DFT results

We ran PBE on HfTi₂N₃ (#155) (remark: doubtful: it includes the strain energy of another functional's geometry) and found that its energy of mixing ΔE_mix (reference states: TiN and HfN, both in space group P6̄m2) is 9.081 meV atom⁻¹.